compound & space group & case & theory & vacancy-induced change in total magnetic moment [μ_B] \\
\hline
BiBa3O5 & #5 & V_Ba[0] & r2SCAN+rVV10 & 0.00 \\
WTaY5O12 & #5 & V_W[0] & DFT-r2SCAN & 0.00 \\
LiHf2N3 & Immm & neutral N vacancy & DFT-r2SCAN & 0.00 \\
K3PtO4 & I4/mmm & neutral K vacancy & DFT-r2SCAN & 0.00 \\
GeSi8 & #141 & V_Si[0] & DFT-r2SCAN & 0.00 \\
NiGa2 & I4/mmm & neutral Ni vacancy & DFT-r2SCAN & 0.00 \\
Nb7Ru6B8 & Pm & neutral Nb vacancy & DFT-r2SCAN & -0.16 \\
Zr2U3C5 & #12 & V_C[0] & DFT-r2SCAN & 0.05 \\
HfAuIn & F-43m & neutral In vacancy & DFT (LDA) & 0.00 \\
Ca4Zn4As2Te3Se2 & P-3m1 & neutral Te vacancy & r2SCAN+rVV10 & 0.91 \\
Zr3Ag2Zn2 & I4/mmm & neutral Zn vacancy & DFT-r2SCAN & 0.66 \\
MnLu2Si4 & #38 & V_Mn[0] & DFT-r2SCAN & 2.34 \\
Sr10Sb2Te7 & I-4m2 & neutral Te vacancy & r2SCAN+rVV10 & 0.00 \\
Sc2Te2Se & C2/c & neutral Se vacancy & r2SCAN+rVV10 & 1.6 \\
Mo3Hf13N16 & #221 & V_N[0] & DFT-r2SCAN & 0.00 \\
Al2FeLi3O6 & #122 & V_O[0] & r2SCAN+U & 0.00 \\
B9C3N8 & Pm & neutral N vacancy & DFT-r2SCAN & 0.00 \\
Cd2GeTe4 & I-4 & neutral Ge vacancy & r2SCAN+rVV10 & 0.00 \\
MgCoS2 & I-42d & neutral S vacancy & DFT-r2SCAN & 0.00 \\
BiSn2In & #59 & V_In[0] & r2SCAN+rVV10 & 0.00 \\
TlAg2Cu2Na7As4 & #8 & V_Ag[0] & r2SCAN+rVV10 & 0.00 \\
InLi5As2Te & #119 & V_Te[0] & r2SCAN+rVV10 & 0.00 \\
Mg2Ca4Sb2S3 & #164 & V_S[0] & r2SCAN+rVV10 & 0.00 \\
Nb24O25 & #221 & V_O[0] & DFT-r2SCAN & 0.00 \\
CrMn7Co8S16 & #81 & V_S[0] & DFT-r2SCAN & 2 \\
pyrochlore Ir2La2O7 & - & V_O[0] & DFT-r2SCAN & 3.05 \\
La3AgSb2Te2 & Cc & neutral Ag vacancy & r2SCAN+rVV10 & 0.00 \\
CdMgCa2As2Te & #160 & V_Te[0] & r2SCAN+rVV10 & 0.00 \\
NiSr2K2As2S2 & #63 & V_S[0] & DFT-r2SCAN & 0.00 \\
antiperovskite InNi3N & - & V_N[0] & DFT-r2SCAN & 0.00 \\
TaO5As & #36 & V_O[0] & DFT-r2SCAN & 0.00 \\
BeLi2O2 & #33 & V_O[0] & DFT-r2SCAN & 0.00 \\